First-principles data

Crystal	Space group	Case	Method	Remark	Result
HfWMn4	F-43m, No. 216	in the unit cell of TiWMn4	MS2	-	electronic density of states near the Fermi level (within about 0.2 eV) 1.183 states/eV per atom
B19 MoRh	-	+1% biaxial strain parallel to (100)	AM05	-	electronic density of states near the Fermi level (within about 0.2 eV) 0.828 states/eV per atom; mean carrier speed at the Fermi energy 4.797 10⁵ m/s
BaAg2SbSi	I4mm, No. 107	-	r2SCAN	-	electronic density of states near the Fermi level (within about 0.2 eV) 0.254 states/eV per atom
HfTiNbSn	P4mm	-	r2SCAN	-	electronic density of states near the Fermi level (within about 0.2 eV) 0.654 states/eV per atom; mean carrier speed at the Fermi energy 3.951 10⁵ m/s
FeCuSb2O6	R3, No. 146	in the unit cell of FeCuBi2O6	PBEsol	-	electronic density of states near the Fermi level (within about 0.2 eV) 0.314 states/eV per atom; spin polarisation near the Fermi level 18.40 %; maximum local spin moment 3.767 μB
ZrPd4Au4	I4/mmm, No. 139	-	WC	-	electronic density of states near the Fermi level (within about 0.2 eV) 0.271 states/eV per atom
PbGeTe6	P4/mmm, No. 123	-	PBEsol	-	electronic density of states near the Fermi level (within about 0.2 eV) 0.401 states/eV per atom
Hf2WSe3Te3	P3m1, No. 156	-	rev-vdW-DF2	-	electronic density of states near the Fermi level (within about 0.2 eV) 0.272 states/eV per atom
eta-AuSn4	Ccce, No. 68	-	WC	-	electronic density of states near the Fermi level (within about 0.2 eV) 0.450 states/eV per atom
YC	P-6m2, No. 187	-	HISS+SOC	-	electronic density of states near the Fermi level (within about 0.2 eV) 0.311 states/eV per atom; mean carrier speed at the Fermi energy 6.188 10⁵ m/s; energy per atom referenced to the Cmcm structure 477.0 meV atom⁻¹
ZnHgSb	P63mc, No. 186	in the unit cell of ZnAuSb	HSE06	doubtful	electronic density of states near the Fermi level (within about 0.2 eV) 0.254 states/eV per atom
Ti2InN MAX phase	-	-2.4% strain along [1-100], no Poisson relaxation	r2SCAN	-	electronic density of states near the Fermi level (within about 0.2 eV) 0.480 states/eV per atom; strain energy 7.672 meV atom⁻¹; uniaxial stress (+ tensile, − compressive) -7.301 GPa
TiRu2Al	P4/mmm, No. 123	-	LAK	-	electronic density of states near the Fermi level (within about 0.2 eV) 0.577 states/eV per atom; mean carrier speed at the Fermi energy 3.964 10⁵ m/s
Mg4Sn3	Immm, No. 71	under an applied pressure of 1.5 GPa	HISS	-	electronic density of states near the Fermi level (within about 0.2 eV) 0.296 states/eV per atom
NpCuPO	P4/nmm, No. 129	+1.6% axial strain in the [001] direction	HSE06	-	electronic density of states near the Fermi level (within about 0.2 eV) 0.127 states/eV per atom; spin polarisation near the Fermi level 82.75 %; maximum local spin moment 2.670 μB
W3Ir	Pm-3n	-	vdW-DF3-opt2	-	electronic density of states near the Fermi level (within about 0.2 eV) 0.985 states/eV per atom
ScRhSnAl4	P4/mmm	-1% biaxial strain in the (100) plane	r2SCAN	-	electronic density of states near the Fermi level (within about 0.2 eV) 0.294 states/eV per atom; strain energy 2.696 meV atom⁻¹; average in-plane normal stress (+ tensile, − compressive) -2.482 GPa
Ni3Au2AgBi2	Amm2, No. 38	in the unit cell of Ni3Au2AgSn2	OFR2	-	electronic density of states near the Fermi level (within about 0.2 eV) 0.515 states/eV per atom
MnIr4Al5	P4/mmm, No. 123	-	OFR2	-	electronic density of states near the Fermi level (within about 0.2 eV) 0.321 states/eV per atom; spin polarisation near the Fermi level -64.21 %; maximum local spin moment 1.515 μB
Sc2Pd3ZnSi4	P-4m2, No. 115	-	PBEsol+SOC	-	electronic density of states near the Fermi level (within about 0.2 eV) 0.310 states/eV per atom
MgLa2Co2	Cmmm	-1.2% uniaxial strain along [001]	BEEF-vdW	-	electronic density of states near the Fermi level (within about 0.2 eV) 1.158 states/eV per atom; spin polarisation near the Fermi level -34.80 %; maximum local spin moment 0.921 μB
V5Pd	C2/m, No. 12	-2.25% biaxial strain parallel to (001)	HSE06	-	electronic density of states near the Fermi level (within about 0.2 eV) 0.531 states/eV per atom; strain energy 14.10 meV atom⁻¹; average in-plane normal stress (+ tensile, − compressive) -8.118 GPa
Hf2Si	I4/mcm, No. 140	+3% axial strain in the [100] direction	SCAN	-	electronic density of states near the Fermi level (within about 0.2 eV) 0.388 states/eV per atom
SrZn2Au2Al2	R-3m, No. 166	-	r2SCAN	-	electronic density of states near the Fermi level (within about 0.2 eV) 0.399 states/eV per atom; G_H 16.36 GPa; polycrystalline Young's modulus (Hill) 45.61 GPa; elastic stiffness coefficient c11 128.6 GPa; elastic stiffness coefficient c12 72.40 GPa; elastic stiffness coefficient c13 48.27 GPa